{"formula": "Y₂AlGaO₆ (yttrium aluminum gallium oxide)", "sg": "R-3, no. 148", "xc": "WC", "remark": "doubtful: it includes the strain energy of another functional's geometry", "energy of mixing from YAlO3 and YGaO3 in the R-3c structure [meV/atom]": 4.642}